Calculated properties

Compound; Case; Method; Minimum Mn–F Wiberg bond order; Maximum Mn–F bond order (Wiberg); Lowest Mn–OH2 Wiberg bond index; Largest Mn–water Wiberg bond order
[MnF3(H2O)3](aq); octahedral, quintet; ωB97M-V/SMD//B3LYP-D4 with no outer waters; 0.48; 0.49; 0.14; 0.24